Computed values

Formula  System  Method  Remark  Result
N–O bond cleavage NO* → N* + O* on the N/Ti-terminated (100) face of TiN  -  r2SCAN+rVV10//rev-vdW-DF2  not checked against measurements  reaction energy (each species adsorbed separately) -1.26 eV
acid hydrolysis of the Si–N bond in the silicon nitride cluster model Si(NH₂)₂F-NH₂ by H₃O⁺ in aqueous solution  associative pathway, 3 additional explicit waters, etchant concentration 1 mol/L  LC-ωPBE-D3(BJ)/SMD//B3LYP-D4  this method missed its lab check; the change with temperature is unreliable; ωB97M-V's Si-N barriers are far below those from measured etch rates  log10 of the Eyring rate per bond in s⁻¹ (80 °C, 1 mol/L of etchant) 6.6; log10 of the Eyring rate per bond in s⁻¹ (160 °C, 1 mol/L of etchant) 7.8
amorphous InGaZnO4 of low density (4.75 g/cm³)  Ga atom (with a share of the trapped electrons; neighbours O at 1.84, 1.84 and 1.95 Å; nearest metal In at 2.68 Å; 1.63 Å from the defect) at an O vacancy (charge 0; the missing O was bonded to 1 In and 2 Ga; nearest metals In at 1.6 Å, Ga at 1.6 Å, Ga at 2.5 Å, Ga at 3.3 Å and Ga at 3.6 Å)  r²SCAN  a learned potential made the glass; includes a lasting rearrangement of the glass  gain of s electrons in the atom's sphere (relative to the same atom without the defect) 0.07
a free-standing (111) film of 5 cation layers cut from polar orthorhombic (Pca21) HfO2  polar axis c, with 1 × (O replaced by N on the positive face and H⁺ added on the negative face) per 45 Å² cell  r2SCAN+rVV10  not checked against measurements; sensitive to the arrangement of H  vacuum level at the polarization's positive face minus that at its negative face 0.37 eV; change in ionisation energy from the bare film (from the bulk band edge, mean of both faces) -0.70 eV